First-principles data

r2SCAN+rVV10 run on Cs₃Sc₂As₃ [P2₁/m] finished: E_f = -1.04 eV per atom
r2SCAN run on CoIr [C2/m] finished: E_f = 0.06 eV per atom
r2SCAN+U run on K₂Ba₂NpO₆ [C2/m] finished: E_f = -2.73 eV per atom
r2SCAN run on ZrGa₂ [Cmmm] finished: E_f = -0.62 eV per atom